Calculated properties

crystal; symmetry; case; method; result
tetragonal Li₂ClI; #122; +3% biaxial strain in the (001) plane, other dimensions held; PET-OMat-S+D3(BJ) (machine-learned potential); "energy difference ΔE with respect to the unstrained lattice 6.071 meV atom⁻¹; mean biaxial stress (tension positive) 1.242 GPa"
wurtzite ZnTe; -; -1.2% biaxial strain in the (10-10) plane; Stillinger-Weber (force field); "energy difference ΔE with respect to the unstrained lattice 2.131 meV atom⁻¹; mean biaxial stress (tension positive) -1.008 GPa"
tetragonal Y₂O₂Te; #139; +1.6% uniaxial strain along [100]; PBEsol; "energy difference ΔE with respect to the unstrained lattice 2.498 meV atom⁻¹; uniaxial tensile stress (negative in compression) 2.747 GPa"
tetragonal SnZnAg₂S₄; #121; +1% biaxial strain in the (001) plane; optB86b-vdW; "energy difference ΔE with respect to the unstrained lattice 0.650 meV atom⁻¹; mean biaxial stress (tension positive) 0.498 GPa"